DFT results

When Zr2PtSi (space group Amm2) is calculated with r2SCAN meta-GGA, the 4d orbital population per Zr atom (occupied states) is 3.0, the occupied Zr 4d band centre relative to EF is -2.31 eV, the 5d orbital population per Pt atom (occupied states) is 8.8, the occupied Pt 5d band centre relative to EF is -4.28 eV, the 3p orbital population per Si atom (occupied states) is 3.1 and the occupied Si 3p band centre relative to EF is -3.21 eV. We ran r2SCAN meta-GGA on Ir2O2F3 (space group C2/c) and found that its theoretical band gap including spin-orbit coupling is 0.00 eV.